DFT results

rev-vdW-DF2//r2SCAN+rVV10 run on pristine TiN(100), reaction Mo(MeCp)(CO)2(NO) → O* + C8H7MoNO2* (Mo(MeCp)(CO)2(NO) = dicarbonyl(methylcyclopentadienyl)(nitrosyl)molybdenum) at a full inhibitor layer of acetylacetone (enol) (bound by Hacac → C5H7O2* + ½ H2; 3.4 per nm²), less one molecule per cell,, surface cell area 1.78 nm² (remark: not checked against measurements) finished: reaction energy (from the separated reactants to the adsorbed products) = -2.06 eV
HSE06 (partly with r2SCAN force constants) + T-matrix and Boltzmann transport run on bixbyite In2O3, Ni dopant on an In site (Ni_In), In site with S6 symmetry, charge state +1, free-carrier scattering neglected, defect concentration 1 × 10²⁰ cm⁻³ (remark: the same calculation in r2SCAN missed its lab check on dopants that give free carriers; the change in the bonds probably reaches beyond the atoms calculated) finished: mean phonon-defect scattering rate from the mass change alone (0.5 THz) = 0.0035 ns⁻¹, mean phonon-defect scattering rate from the mass change alone (1 THz) = 0.053 ns⁻¹, mean phonon-defect scattering rate from the mass change alone (1.5 THz) = 0.27 ns⁻¹, mean phonon-defect scattering rate from the mass change alone (2 THz) = 0.90 ns⁻¹, mean phonon-defect scattering rate from the mass change alone (3 THz) = 9.0 ns⁻¹, mean phonon-defect scattering rate from the mass change alone (4 THz) = 22 ns⁻¹